Simulation summary

formula	symmetry	case	functional	result	observed
wurtzite aluminum nitride	P6_3mc	under uniaxial strain of +1% in the [0001] direction	HSE03	calculated band gap 5.29 eV	unstrained AlN (adamantine, P63mc): band gap 6.2 eV (300 K)
LiCo2GaO4	C2/m	(001) plane strained biaxially by +2%	GGA-PBEsol	V/N 9.6 Å^3/atom	-